Simulation summary

formula, space group, case, method, remark, valence band maximum below the vacuum level [eV], measured
BiGeSbTe4, -, 2D form, BLYP, doubtful, 4.38, -
thenardite (Na2O4S), -, "(001) slab, 15.4 Å thin film", PBE, -, 6.99, -
ordered In0.5Al0.5Se, -, 2D form, revTPSS, doubtful, 6.08, -
PbSnTe2, -, "film with its surfaces parallel to the (110) planes, slab thickness ca. 10 Å, Miller indices {100} referred to the underlying cubic lattice", HSE06@PBE, -, 4.09, -
monoclinic O4WZn, -, "(001) slab, 5.0 Å thin film", HSE06@PBE, -, 9.10, -
AsCaLi, No. 189, "(10-10) slab, 12.4 Å thin film", r2SCAN, -, 3.05, -
fluorite CdF2, Fm-3m, "(110) surface, 3.9 Å film", PBE, -, 7.84, "CdF2 (Fm-3m): ionisation energy 11.7 eV (photoemission threshold, UPS)"
MgO, No. 225, "(001) slab, 8.5 Å thin film", r2SCAN, -, 5.50, MgO (Fm-3m): ionisation energy 6.7 eV (MIES)
rock-salt YbS, Fm-3m, "(001) surface, 14.1 Å film", SCAN, 4f levels left out, 5.24, -
tetragonal S2Si, No. 122, "(110) slab, 10.0 Å thin film", PBE, -, 6.75, -
CSi7, No. 160, "(11-20) slab, 3.7 Å thin film", PBEsol, -, 5.17, -
ordered Ge0.5SiSn0.5C, No. 119, "(100) slab, 3.5 Å thin film", WC, -, 4.04, -